DFT results

r2SCAN predicts that La2MgNi4Sb3 (P-4m2) has a density of 7.56 g/cm³.